{"formula": "InAl3As3Bi", "sg": "Amm2", "xc": "B3LYP", "computed smallest direct gap [eV]": 1.209}